First-principles data

formula & space group & system & functional & remark & result \\
\hline
Pca2₁ Hf$_{0.75}$Zr$_{0.25}$O$_{2}$ with 3.12% Ti on the cation sites & - & stress-free, one quasi-random Hf23Zr8TiO64 cell, single domain, axis 1 the long one and 3 along the polarization as counted from fluorite & r²SCAN+rVV10 & not checked against measurements & 33 component of the piezoelectric strain tensor d -2.3 pm/V; 31 component of the piezoelectric strain tensor d -3.5 pm/V; 32 component of the piezoelectric strain tensor d -2.2 pm/V; 15 component of the piezoelectric strain tensor d -3.5 pm/V; 24 component of the piezoelectric strain tensor d 7.1 pm/V; effective piezoelectric coefficient d33,f of a clamped film along c -3.95 pm/V \\
adsorbate-free Ru(0001) & - & C atom (bonded to O and Co; one of 2 alike) of intact adsorbed dicobalt hexacarbonyl tert-butylacetylene, coverage 0.63 per nm² & r²SCAN ΔSCF on r²SCAN+rVV10 geometries & not checked against measurements; partly dissociated, with a bond stretched by over 18% & core-level C 1s binding-energy shift (relative to C bonded to O and Co in gaseous CCTBA, a mean over 6 such atoms, after adding the adsorbate-free surface's work function) -2.29 eV; initial-state part of the C 1s shift (relative to C bonded to O and Co in gaseous CCTBA, a mean over 6 such atoms, after adding the adsorbate-free surface's work function) -0.09 eV; final-state (screening) part of the C 1s shift (relative to C bonded to O and Co in gaseous CCTBA, a mean over 6 such atoms, after adding the adsorbate-free surface's work function) -2.20 eV \\
In-Zn-O in the amorphous phase (In:Zn at. ratio 1:2) & - & O atom (bonded to 3 In and 1 Zn; 3.80 Å from the defect) at an O vacancy holding one H (charge +1; as H on metal; the missing O was bonded to 4 Zn; nearest metals Zn at 1.8 Å, Zn at 1.8 Å, Zn at 2.0 Å, Zn at 2.4 Å and Zn at 3.1 Å) & HSE06 on r²SCAN geometries & such values missed their lab check; a learned potential made the glass & oxygen-17 quadrupolar coupling C_Q 2.96 MHz \\
N on C's site with added H near the interface of nitrided SiO2 on the polar faces of 4H-SiC & - & 3.8 Å into the 4H-SiC from interface 1, the Si face, (0001), of 4H-SiC against nitrided SiO2 & HSE06 hybrid DFT & one site in one model; its depth differs with its charge & net spin magnetic moment in charge state +1 1 Bohr magnetons; largest Hirshfeld-projected spin on any one atom, an Si atom, charge state +1 0.39 Bohr magnetons \\
In-Zn-O in the amorphous phase (In:Zn at. ratio 1:1) & - & O atom (bonded to 2 In and 2 Zn; 3.34 Å from the defect) at an O vacancy (charge +2; the missing O was bonded to 3 In and 1 Zn; nearest metals Zn at 1.8 Å, In at 2.5 Å, In at 2.7 Å, In at 2.7 Å and Zn at 3.0 Å) & LAK on r²SCAN geometries & such values missed their lab check; a learned potential made the glass; includes a lasting rearrangement of the glass & oxygen-17 quadrupolar coupling C_Q -2.75 MHz \\
ZrSiO4 & I41/amd & Fe migration by the interstitial mechanism, path: the lowest for long-range travel along one line, charge +3 & DFT (PBEsol) & not checked against measurements & migration energy ΔE$_{m}$ 0.24 eV; migration volume ΔV$_{m}$ = ∂E$_{m}$/∂P 0.9 Å³ \\
In-Ga-O in the amorphous phase (In:Ga at. ratio 1:1) & - & O atom (bonded to 3 In; 3.40 Å from the defect) at an O vacancy (charge +2; the missing O was bonded to 3 In and 1 Ga; nearest metals In at 2.3 Å, Ga at 2.4 Å, In at 2.6 Å, In at 2.8 Å and In at 3.8 Å) & r2SCAN meta-GGA & not checked against measurements; a learned potential made the glass; without the cell's charged background, about 0.2 eV higher per unit of positive charge; with the core hole its sign may differ & initial-state chemical shift of the O 1s binding energy from its mean in the defect-free film 0.28 eV; initial-state oxygen 1s core-electron binding energy minus that of the same atom without the defect 0.09 eV \\
freestanding ZrO$_{2}$ membrane with ($\bar{1}$11) faces and 6 cation layers, derived from the monoclinic P21/c polymorph & - & 2×1 cell, bare, doped with 2 Y for Zr and 1 O vacancy per 89 Å² cell, dopants in the second cation layer & r²SCAN+rVV10 & not checked against measurements; includes a move of the O vacancy to the surface & average effective coordination number (ECN) of yttrium atoms 6.75; average Y bond length 2.274 Å; mean Y Bader charge 2.24 e; shortest Y–Y distance 3.87 Å; minimum Y–oxygen vacancy separation 4.83 Å; average change in host bond vectors far from the dopant sites 0.04 Å \\
bare Cu(111) & - & C atom (bonded to 2 H and 2 C) of intact adsorbed (3-aminopropyl)triethoxysilane, coverage 0.67 per nm² & r²SCAN ΔSCF on r²SCAN+rVV10 geometries & not checked against measurements & core-level C 1s binding-energy shift (relative to C bonded to 2 H and 2 C in gaseous APTES, after adding the adsorbate-free surface's work function) -0.41 eV; initial-state part of the C 1s shift (relative to C bonded to 2 H and 2 C in gaseous APTES, after adding the adsorbate-free surface's work function) 1.55 eV; final-state (screening) part of the C 1s shift (relative to C bonded to 2 H and 2 C in gaseous APTES, after adding the adsorbate-free surface's work function) -1.96 eV \\
shorted metal-ferroelectric-metal structure of Pca2_1 ZrO$_{2}$(001) with Ti-terminated TiN(111) as top and bottom electrodes & - & 8 cation planes thick, rock-salt TiN strained to fit the film, abrupt single-domain model, polarization counted from cubic fluorite, with 1/2 F added for each outermost cation at its top interface & RPBE on r²SCAN+rVV10 geometries & not checked against measurements; a band edge is near the Fermi level in r2SCAN+rVV10, so carriers may spill into the film; electrons in the film probably pin an interface's barrier; such voltages were far off in lab checks, mostly with the wrong sign & (φ$_{n}$^top − φ$_{n}$^bottom)/e at zero displacement field 0.23 V \\
low-cristobalite SiO$_{2}$(101) with surface Si–CH$_{3}$ species at an areal density of 4.9 nm⁻² & - & F atom (in ClF, which has no bond to the surface; bonded to Cl) of reacted ClF3 (split into ClF (with no bond to the surface), CH3F (with CH3 from the slab, with no bond to the surface) and F (on Si)), coverage 0.61 per nm² & HSE06 ΔSCF on r²SCAN+rVV10 geometries & not checked against measurements; other products may be lower; less sure, as electrons probably drifted into a level that the hole pulls down & core-level F 1s binding-energy shift relative to F bonded to Cl in gaseous ClF$_{3}$, a mean over 3 such atoms -1.00 eV \\
wurtzite-type Ga$_{0.67}$Sc$_{0.33}$N(0001) capacitor with Ru-terminated RuAl(001) electrodes at zero bias & - & 8 cation planes thick, ordered alloy with zigzag chains of the rarer cation, CsCl-type RuAl strained to fit the film, single domain & PBEsol with a finer k-mesh on r²SCAN+rVV10 geometries & the same calculation in HSE06 missed its lab check; an interface reacted & electron injection barrier at the electrode from which the polarization points away 1.46 eV; electron SBH at the interface on the head side of the polarization vector 0.96 eV; depth of the valence-band maximum below the electrode Fermi level (P away from the interface) 1.57 eV; p-type SBH (polarization into the interface) 2.07 eV \\
NiAl$_{3}$ & Pnma & cementite-type structure, axes c < a < b, in tension along [010], other stresses relaxed & r2SCAN meta-GGA & past the first instability in r2SCAN & true stress at 12.5% tensile strain 13.8 GPa; true stress at 13.5% tensile strain 14.1 GPa; true stress at 15% tensile strain 13.6 GPa; true stress at 17.5% tensile strain 9.15 GPa \\
β-Ga$_{2}$O$_{3}$ & - & complex formed by a vacancy on the O sublattice and Li at the Ga position (V$_{O}$–Li$_{Ga}$), charge -2, on the O site with 3 Ga at 1.84 to 1.94 Å and the Ga site with 6 O at 1.94 to 2.07 Å, atom: Ga with 3 O at 1.90 to 1.95 Å and 1 Ga at 2.46 Å, 1.6 Å from the defect & HSE06 ΔSCF on r²SCAN geometries & such values missed their lab check, which had only other elements & Ga 2p XPS chemical shift vs. the equivalent site in the defect-free crystal -1.01 eV; Ga 2p BE shift referenced to the mean over Ga sites in the pristine host -0.96 eV \\
Al2O3 on cation-terminated In0.5Ga0.5As(001) & - & As atom (bonded to 1 Si at 2.41 Å, 1 Ga at 2.61 Å and 2 In at 2.67 to 2.73 Å; bonded to the added Si; 1.9 Å into the In0.5Ga0.5As from the interface) at a Ga dangling bond (backed by two As and one O) with Si in place of the Ga (charge +2; 0.9 Å into the In0.5Ga0.5As from the interface) in a stack & PBEsol ΔSCF on HSE06 geometries & atoms' shifts narrowly missed their lab check; one small model of the interface; the alloy is an ordered stand-in; includes a wider rearrangement of the stack; the defect has rebonded away from its first site & As 3d binding energy shift with respect to the same atom without the defect 0.78 eV; initial-state component of the As 3d CLS vs. the same atom in the defect-free cell 0.90 eV; final-state contribution to the As 3d core-level shift relative to the same atom without the defect -0.12 eV \\
polar orthorhombic (Pca21) Hf0.5Zr0.5O2 with Eu on 6.25% of the cation sites and compensating vacancies on 1.56% of the O sites & - & stress-free, one quasi-random Hf15Zr15Eu2O63 cell, uniform polarization reversal through the tetragonal structure & DFT (PBEsol) & the same calculation in r2SCAN+rVV10 missed its lab check; the tetragonal structure is distorted; real films switch at far lower fields & intrinsic E$_{c}$ from the steepest slope of the path (forward) 11.4 MV/cm; homogeneous-switching coercive field from the path's steepest slope, backward 7.6 MV/cm \\
hydroxylated monoclinic ZrO$_{2}$($\bar{1}$11) surface bearing 2.3 terminal OH, 2.3 bridging OH and 2.3 H$_{2}$O per nm² & - & reaction O-H* + WF6 → O-WF5* + HF (first ligand exchange), 1.33 nm² cell & rev-vdW-DF2//r²SCAN+rVV10 & not checked against measurements & binding energy of the reactant to the surface (negative if bound) -1.37 eV; ΔE$_{rxn}$ (separated reactants → separated products) -1.05 eV; energy of the separated products relative to the separated reactants for the best site identified -1.17 eV; E(adsorbed products before desorption) − E(separated reactants) -1.59 eV; desorption energy of the gaseous byproduct 0.55 eV \\
the gas-phase dissociative electron attachment e⁻ + MnCp(CO)2(N2) → MnCp(CO)(N2)⁻ + CO & - & - & ωB97M-V//ωB97X-D3(BJ) & not checked against measurements; the double hybrid and the other functionals disagree; spin-contaminated & thermodynamic threshold (T = 0 K) 0.85 eV \\
BeO & P6$_{3}$mc & brittle cleavage parallel to the (10$\bar{1}$0) crystallographic plane, wurtzite structure, cut between atomic planes 1.56 Å apart, with Be and O outermost on both sides & PBEsol on rescaled r²SCAN geometries & not checked against measurements & Griffith work of fracture after relaxation in a 1×1 in-plane cell (both fracture surfaces together) 2.93 J m⁻²; unrelaxed work of separation (both surfaces combined) 4.69 J m⁻²; maximum traction under rigid separation (estimated at the r2SCAN peak-traction opening) 40.2 GPa \\
interstitial Si near the interface of Si4O5N2 on Si(001) & - & 0.3 Å into the amorphous Si4O5N2 from interface 1, bonded to 1 N + 3 Si at charge +2, bonded to 1 O + 2 Si at charge -2 & HISS & one site in one model; one charge is only metastable; includes a wider rearrangement of the stack; a charge may be bound only by the small cell; the same calculation in HSE06 missed its lab check & Fermi energy relative to the Si VBM at which charge states 0 and -1 are equally stable 3.06 eV \\
Zn-doped GaSb (F-43m, 2.7×10²⁰ cm⁻³, 1.56% of Ga sites substituted) & - & periodic array of neutral dopants, at the undoped r2SCAN+rVV10 lattice & r2SCAN meta-GGA & the same calculation in HSE06 missed its lab check & effect of spin-orbit interaction on the optical effective mass m*$_{opt}$ (pure host, rigid bands, equal hole count) 24 % \\
C & Fd$\bar{3}$m & substitutional Al on the C site at the 90° Shockley partial dislocation, Burgers vector 1/6⟨112⟩, line along ⟨110⟩, glide plane (111), core structure: glide set, with the double-period reconstruction, one defect per 10.1 Å of line & dielectric-dependent r²SCAN hybrid on r²SCAN geometries & the same calculation in r2SCAN missed its lab check in Si & dislocation binding energy of the defect with charge -1, positive if attractive 3.55 eV \\
loss of one O atom from adsorbed MoO$_{2}$Cl$_{2}$ to the Mo(321) surface, leaving MoOCl$_{2}$* and O*, at a silicon precoverage of 5.4 atoms per nm² & - & 1.11 nm² cell & harmonic transition-state theory on RPBE//rev-vdW-DF2 & may be too fast, as any rise to the separated fragments isn't counted & log10 of the reaction probability per gas-surface collision at 300 °C 0.0 \\
Al$_{2}$Lu & Fd$\bar{3}$m & complex formed by a vacancy on the Al sublattice and an interstitial N atom (V$_{Al}$–N$_{i}$) & RPBE & not checked against measurements & ΔE$_{f}$ relative to the most stable N site (Al-rich limit set by E$_{f}$ = 0 for a native defect) 1.84 eV; ΔE$_{f}$ relative to the most stable N site (Lu-rich limit set by E$_{f}$ = 0 for a native defect) 0.85 eV; relative formation energy of N (most stable site = 0) at chemical potentials midway between the two limits 1.34 eV \\